crystal  symmetry  method  heat of formation [eV atom⁻¹]
NaMoN$_{2}$  R3m, No. 160  r2SCAN  -0.46
Y$_{3}$CuSiS$_{7}$  P6$_{3}$, No. 173  r2SCANh  -1.81
FeCoAl  P$\bar{3}$m1, No. 164  r2SCAN  -0.28
Cu$_{3}$ScSe$_{3}$  R$\bar{3}$, No. 148  r2SCAN  -0.78